First-principles data

the gas-phase dissociative electron attachment e⁻ + InMe2(acac) → InMe2⁻ + acac, acac: acetylacetonato by B2GP-PLYP-D3(BJ)//ωB97X-D3(BJ) (remark: not checked against measurements) → 0 K thermochemical threshold energy 3.00 eV
gas-phase electron-impact dissociative ionization e + InCl3(NH3) → InCl2(NH3)⁺ + Cl + 2e by ωB97M-V//ωB97X-D3(BJ) (remark: not checked against measurements) → 0 K thermochemical threshold energy 11.00 eV